Calculations on SrMoF6 (strontium molybdenum fluoride) in R-3 with DFT (PBEsol) yield a cell volume per atom of 20.5 Å^3/atom.
With DFT (PBEsol), we obtain for BeAg2PbTe4 in Ama2 a cell volume per atom of 30.3 Å^3/atom.
With SevenNet-l3i5 (machine-learned potential), we obtain for BeSeTeZn in P3m1 a cell volume per atom of 23.5 Å^3/atom.
With BEEF-vdW, we obtain for ZnGaSnBi3 in Imm2 a cell volume per atom of 36.6 Å^3/atom.
With GFN1-xTB (tight binding), we obtain for WZrS4 in Cmm2 (remark: doubtful: it relaxed to a cell whose proportions differ from the given one's by over 8%) a cell volume per atom of 19.2 Å^3/atom.
Calculations on inverse Heusler CoFe2Si (+2% equibiaxial strain in (001)) with r2SCAN meta-GGA yield a cell volume per atom of 11.0 Å^3/atom.
Calculations on Ag3AuHg2O8 (silver gold mercury oxide) in P-1 (uniaxially strained by +1% along [100]) with HSE06 hybrid DFT yield a cell volume per atom of 13.0 Å^3/atom.
With PET-OMat-S (machine-learned potential), we obtain for ZnAlAsSe in R3m a cell volume per atom of 23.6 Å^3/atom.
With r2SCAN meta-GGA, we obtain for W2Mo3 intermetallic in C2/m a cell volume per atom of 15.8 Å^3/atom.
With Stillinger-Weber (force field), we obtain for Hg3S6Te2Zn5 in P3m1 (uniaxially strained by +0.5% along [0001]) a cell volume per atom of 24.0 Å^3/atom.
Calculations on CuCd2ScTe4 in Ama2 with r2SCAN meta-GGA yield a cell volume per atom of 32.8 Å^3/atom.
With DFT (PBEsol), we obtain for Ta2Ir3Co3 intermetallic in Pm a cell volume per atom of 13.3 Å^3/atom.
Calculations on TaNbN2 (tantalum niobium nitride) in Pm (ordered, space group Pm, 42% unlike pairs) with r2SCAN meta-GGA yield a cell volume per atom of 11.4 Å^3/atom.
With DFT (PBEsol), we obtain for CoNi3Cu4 intermetallic in P4mm a cell volume per atom of 10.9 Å^3/atom.
With r2SCAN meta-GGA, we obtain for Cs2SrS2O8 in R-3m a cell volume per atom of 16.6 Å^3/atom.
With r2SCAN meta-GGA, we obtain for CsCdIrCl6 (cesium cadmium iridium chloride) in P312 a cell volume per atom of 32.0 Å^3/atom.